DFT results

Cd2ZnS2Se in Imm2, no. 44 (+3% uniaxial strain along [100], other dimensions held) was studied in Stillinger-Weber (force field), where its strain energy equals 7.974 meV per atom and its tension-positive uniaxial stress equals 3.462 GPa.
Within GFN1-xTB (tight binding), SiSn in P63mc is found to have a ΔE relative to R-3m of 136.9 meV per atom.
ScPtSn2 in P4/mmm (on the lattice of LuPtSn2) was studied in WC (remark: doubtful), where its mean magnitude of the group velocity on the Fermi surface equals 6.021 10⁵ m/s.
Within LDA, TaNbV2N4 in Pm, no. 6 (+1.5% uniaxial strain along [100], other dimensions held) is found to have an electronic density of states near the Fermi level (within about 0.4 eV) of 0.179 states/eV per atom.
RhCo in P-6m2, no. 187 was studied in MACE-MPA-0 (machine-learned potential), where its shear modulus (VRH average) equals 114.2 GPa, its VRH Young's modulus equals 294.8 GPa, its frequency of the highest optical mode at Γ in the computed cell equals 253.7 cm-1 and its relative energy E_rel (reference: P63/mmc ordering) equals -0.093 meV per atom.
Within PBE, TiMoCoAl in Pmmm, no. 47 (+1.5% biaxial strain in the (010) plane) is found to have a cell length a of 3.253 angstrom, a b of 4.038 angstrom, a unit-cell edge length c of 4.348 angstrom, a density of 6.679 g cm⁻³, an average nearest-neighbor distance of 2.593 angstrom and a shortest Co–X distance (X in the first shell) of 2.593 angstrom.
LiNbO3-type MnSnO3 was studied in PBE, where its total magnetic moment per atom equals 0.00 μB/atom.
Within PBEsol, AgCuAl2O4 in P-6m2, no. 187 (at 9 GPa) (remark: doubtful) is found to have a computed direct band gap of 2.103 eV.
Within PBE, HfZr3Cr2N6 in P-3m1, no. 164 is found to have a volume per atom of 11.4 Å³ per atom.
Within PBE, Ga2Al5As7 in C2, no. 5 (C2 order with 52% unlike pairs) (remark: doubtful: it includes the strain energy of another functional's geometry) is found to have a formation enthalpy of -0.46 eV atom⁻¹.
Within PBEsol, InGaAlN3 in Cmc21, no. 36 (+1% biaxial strain in the (010) plane) is found to have a longest In–X distance (X = first-shell neighbor) of 2.169 angstrom and a perpendicular strain ε_⊥ along the (010) normal of -0.718 %.
In experiments on InP (F-43m), the band gap is 1.34 eV (cubic, 293 K). Within HSE06@PBE, zinc-blende InP in F-43m, no. 216 is found to have a computed bandgap of 1.48 eV.